First-principles data

a bilayer of WSSe (S-W-Se from the bottom) on WSSe (Se-W-S from the bottom) sliding from AbA BcB to AbA CaC stacking, under a vertical pressure of 4 GPa, sites lettered from the bottom, anions in capitals by LDA (remark: not checked against measurements) => Frenkel-Kontorova shear soliton energy 1.695 eV/nm, γDW (tensile, Frenkel-Kontorova) 2.660 eV/nm, domain wall (DW) width (tensile type, Frenkel-Kontorova estimate) 3.86 nm